[RPBE] trigonal TaSiC2 (P3m1), P3m1 order with 12% unlike pairs (remark: doubtful: it includes the strain energy of another functional's geometry): ΔE relative to the P63mc configuration = -129.6 meV/atom
[DFT (LDA)] trigonal GaAl2N3 (P3m1), P3m1 order with 33% unlike pairs (remark: doubtful: it includes the strain energy of another functional's geometry): ΔE relative to the P63mc configuration = -0.062 meV/atom
[SevenNet-l3i5 (machine-learned potential)] trigonal HfTiSbP (P-3m1), P3m1 order with 10% unlike pairs: ΔE relative to the P63mc configuration = 1.226 meV/atom
[DFT-PBE] trigonal PbSiC2 (P3m1), P3m1 order with 12% unlike pairs: ΔE relative to the P63mc configuration = 39.69 meV/atom